Simulation summary

According to LAK + Landauer transport, O in bcc Mo (at the Σ3 (110) twist GB) (at interstitial sites, 2.37 atoms nm⁻² of solute) (remark: the same calculation in r2SCAN missed its lab check on pure metals' clean boundaries; may not be converged) has a solute-induced increase in specific grain boundary resistance of 0.219 fΩ m², a RA of 1.01 fΩ m², a ⟨R⟩, average electron reflection probability of 52.9 % and an area-normalized Landauer conductance of 0.5235 ×10¹⁵ S/m².
According to PBEsol + Landauer transport, the Al-doped Σ3 (112)[1-10] symmetric tilt grain boundary of fcc Cu (Cu-site substitution, solute areal density 6.39 nm⁻²) (remark: the same calculation in r2SCAN missed its lab check on pure metals' clean boundaries; may not be converged) has a solute-induced increase in specific grain boundary resistance of 0.153 fΩ m², a RA of 0.257 fΩ m², a ⟨R⟩, average electron reflection probability of 22.5 % and an area-normalized Landauer conductance of 0.8750 ×10¹⁵ S/m².
At the r2SCAN + Landauer transport level, Ti impurity at the hcp Ru (11-23)[1-100] symmetric tilt GB (Ru-site substitution, solute areal density 3.63 nm⁻²) (remark: this method missed its lab check on pure metals' clean boundaries; may not be converged) shows a solute-induced increase in specific grain boundary resistance of 0.002 fΩ m², a RA of 0.652 fΩ m², a ⟨R⟩, average electron reflection probability of 53.1 % and an area-normalized Landauer conductance of 0.8152 ×10¹⁵ S/m².
According to r2SCAN + Landauer transport, sulfur at the symmetric [-111] tilt boundary Σ7 (321) of fcc rhodium (Rh-site substitution, solute areal density 1.23 nm⁻²) (remark: this method missed its lab check on pure metals' clean boundaries; may not be converged) has a solute-induced increase in specific grain boundary resistance of 0.008 fΩ m², a RA of 0.511 fΩ m², a ⟨R⟩, average electron reflection probability of 54.2 % and an area-normalized Landauer conductance of 1.060 ×10¹⁵ S/m².